First-principles data

Calculations on LaSbTe (P4/nmm) with r²SCAN+rVV10 yield a V_zz(Sb) of -47.01 10²¹ V/m², an antimony quadrupole asymmetry parameter of 0.00 and a position of the highest-frequency Sb-121 NQR line of 185.2 MHz.